Calculations on a Si DB with three O nearest neighbours near the Si(001)/SiO2 interface (model #3) (3.6 Å into the amorphous SiO2 from interface 2, total charge 0, reaction: Si-H + H′2 → Si-H′ + HH′) with DFT-r2SCAN (remark: one path at one site in one model; only H's modes are counted; the same calculation in HSE06 missed its lab check) yield a ΔE_ZPE‡ (forward, H) of -0.015 eV, a zero-point correction to the forward migration or reaction barrier for ²H of -0.010 eV, a ZPE correction to the reverse activation energy (H) of 0.055 eV, a zero-point vibrational energy correction to the reverse activation barrier, deuterium isotope of 0.039 eV, a ZPE correction to the reaction energy (H) of -0.069 eV and a zero-point energy correction to the reaction energy, with deuterium of -0.049 eV. Calculations on gaseous CH2FI (name: fluoroiodomethane) with binary-encounter-Bethe (BEB) theory on Hartree-Fock orbitals with an ωB97M-V threshold (remark: not checked against measurements) yield a k_ion (Maxwellian electrons, k_BT = 2 eV) of 3.5e-16 m³/s, a k_ion (Maxwellian electrons, k_BT = 3 eV) of 2.5e-15 m³/s, a k_ion (Maxwellian electrons, k_BT = 5 eV) of 1.4e-14 m³/s and a k_ion (Maxwellian electrons, k_BT = 10 eV) of 6.6e-14 m³/s. With DFT-r2SCAN, we obtain for monoclinic (P21/c) Hf0.5Zr0.5O2 with Ge on 6.25% of the cation sites (clamped to the polar phase's (001) plane at +1% biaxial strain, in its own lowest orientation, one quasi-random Hf15Zr15Ge2O64 cell) (remark: not checked against measurements) a total energy difference with respect to the Pca2_1 ferroelectric film of -50.9 meV per formula unit. With r2SCAN+rVV10, we obtain for the reaction O-H* + Hf(NMe2)4 → O-Hf(NMe2)3* + HNMe2 (Hf(NMe2)4 = tetrakis(dimethylamido)hafnium) at a full inhibitor layer of bis(dimethylamino)dimethylsilane (bound by SiMe2(NMe2)2 + H* → SiC4H12N* + C2H7N; 1.4 per nm²) on Cu2O(100) slab with 5.6 bridge-bonded OH per nm² (native Cu oxide model) (lateral cell area: 1.43 nm²) (remark: an unconfirmed saddle) a H–N distance between the reacting atoms in the transition state of 1.74 Å, a Hf–O distance between the reacting atoms in the transition state of 2.86 Å, an O–H distance between the reacting atoms in the transition state of 1.01 Å and a Hf–N distance between the reacting atoms in the transition state of 2.15 Å. With ωB97X-D3(BJ), we obtain for the transition state of the gas-phase protolysis MoH2Cp2 + N2H4 → MoH2(NH2NH)Cp + CpH (reaction path with spin multiplicity 1) an absolute frequency of the imaginary mode of 1291 cm^-1 and a net Hirshfeld charge on the first reactant moiety of -0.19 e. With ωB97M-V//r2SCAN+rVV10, we obtain for the reaction [C4H8O]H* + Ru(EtCp)2 → [C4H8O]Ru(EtCp)* + EtCpH (Ru(EtCp)2 = bis(ethylcyclopentadienyl)ruthenium) at a full inhibitor layer of butanal (bound by butanal + H* → C4H9O*; 3.0 per nm²) on hydroxylated monoclinic ZrO2(-111), with 4.5 bridging OH per nm² (1.33 nm² cell) (remark: not checked against measurements) an energy of the adsorbed products relative to the separated reactants of 1.12 eV. Calculations on the first transition state in the aqueous cleavage of the Zr-O bond of Zr(OH)3-OSi(OH)3 (a cluster model of a silicate of Zr) by HCl (3 further explicit waters, etchant at 1 mol/L, its parts already together, a path on which the metal first binds the new group; at this point: Zr-Cl forms) with ωB97M-V/SMD//B3LYP-D4 yield a WBI of the Zr–O bond to the leaving group of 0.81, a net atomic charge of the zirconium centre from intrinsic atomic orbitals of 1.79 e, an IAO partial charge of the leaving oxygen atom of -0.94 e and a Wiberg bond index of the forming Zr–Cl bond of 0.08. With DD-PBE0, we obtain for H interstitial in amorphous Ga-Zn-O (Ga:Zn = 5:1) (site-averaged) (remark: a learned potential made the glass; not checked against measurements) a lowest barrier for a single proton hop to another O in the +1 charge state of 0.73 eV, a lowest saddle-point energy relative to the initial site for one H hop between metals, q = -1 of 0.81 eV and a lowest saddle-point energy relative to the metal-bound H state for a single hop to a hydroxyl, q = -1 of 1.37 eV. Calculations on the aqueous equilibrium [BF2(OH)(H2O)] + HF ⇌ [BF3(H2O)] + H2O with ωB97M-V/SMD//B3LYP-D4 with 12 explicit outer waters plus a DLPNO-CCSD(T) correction found without them (remark: not checked against measurements, and ωB97M-V/SMD's mean absolute error on binding constants is 1.8 log units) yield a decadic logarithm of K_eq at 25 °C of 2.9. Calculations on the gas-phase reaction InH3(py) → InH3 + pyridine (py: pyridine) with a collision-limit estimate on r2SCAN-D4//PBE0-D3(BJ) (remark: not checked against measurements) yield a log10 k_∞ (s⁻¹), upper bound, 200 °C of 8.0, a log10 k_∞ (s⁻¹), upper bound, 300 °C of 9.6 and a log10 k_∞ (s⁻¹), upper bound, 400 °C of 10.7. Calculations on Al2Ca3Si2 (Immm, orthorhombic) (crystal structure from r²SCAN, cell edges a, b, c in order of increasing length) with PBEsol + Boltzmann transport with a constant mean free path (remark: the same calculation in r2SCAN missed its lab check; so anisotropic that a polycrystal's value can lie far from the mean) yield a Hall carrier density at 295 K from the absolute value of the average Hall coefficient of 4.34 ×10²² cm⁻³ and a ratio of Hall mobility to mean free path (in nm) at 295 K of 0.389 cm² V⁻¹ s⁻¹. With harmonic transition-state theory on optB88-vdW//rev-vdW-DF2, we obtain for the H2O + F → HF + OH reaction with all species adsorbed on Ir(111) (remark: the same calculation in rev-vdW-DF2 missed its lab check on barriers; the saddle is only one stage's, and another may be higher; DFT didn't follow the whole path) a log10 of the forward reaction rate per site in s⁻¹ at unit coverages and 200 °C of 10.3, a log10 of the forward reaction rate per site in s⁻¹ at unit coverages and 300 °C of 10.9, a log10 of the forward reaction rate per site in s⁻¹ at unit coverages and 400 °C of 11.2 and a base-10 logarithm of the per-site reverse rate constant in s⁻¹ at 300 °C and unit coverages of 12.8.